First-principles data

Calculations on an unsupported 6-cation-layer Hf0.5Zr0.5O2 (100) slab cleaved from the antipolar Pbca phase (hkl in the 10.0 × 5.2 × 5.1 Å setting, alternating-plane Hf/Zr ordering, each face carrying 1 × (3 O → 2 N) in a 27 Å² surface cell) with HSE06 on r²SCAN+rVV10 geometries (remark: not checked against measurements; the k-mesh can miss a band edge) yield an ionisation energy (face with the higher vacuum level) of 7.09 eV, an ionisation energy (face with the lower vacuum level) of 5.63 eV, an electron affinity (face with the higher vacuum level) of 3.86 eV, an electron affinity (face with the lower vacuum level) of 2.40 eV and a theoretical band gap (counting any surface states) of 3.23 eV.